First-principles data

Q: What does HSE06-D3(BJ)//r2SCAN+rVV10 give for the reaction In* + F* + H2(g) → InH* + HF(g) at a top In atom (originally bonded to 3 O and 3 F) on fluorine-terminated bixbyite-type In2O3(111) with a F surface density of 3.4 nm⁻² (1.78 nm^2 surface supercell) (remark: not checked against measurements; a state may be metastable)?
A: The energy change on ligand uptake is 1.39 eV.